Computed values

compound	symmetry	method	formation energy [eV per atom]
Cu3Ga	Pmmn	r2SCAN	-0.10
CoZr3P2	Pnma	r2SCAN	-1.18